Computed values

LC-ωPBE-D3(BJ)/SMD//B3LYP-D4 run on aqueous-phase hydrolysis of the Si-C linkage by H3O⁺ in the Si(OH)F2-CH3 cluster representing a low-κ organosilicate dielectric, 3 further explicit waters, etchant at 1 mol/L, associative path (remark: this method missed its lab check; probably too high, as the hydronium must stay beside the bond) finished: Gibbs energy barrier at 25 °C (largest rise from the reactants or any minimum reached first) = 188.3 kJ/mol, log10 of the Eyring rate per bond in s⁻¹ (25 °C, 1 mol/L of etchant) = -20.2
DLPNO-CCSD(T)/CBS//B3LYP-D4 plus ωB97M-V/SMD solvation run on the aqueous cleavage of the Si-Si bond of Si(SiH3)(PH2)(OH)-SiH3 (a cluster model of silicon with phosphorus) by HF2⁻, 3 further explicit waters, etchant at 1 mol/L, associative path (remark: this method missed its lab check) finished: Gibbs energy barrier at 25 °C (largest rise from the reactants or any minimum reached first) = 80.9 kJ/mol, log10 of the Eyring rate per bond in s⁻¹ (25 °C, 1 mol/L of etchant) = -1.4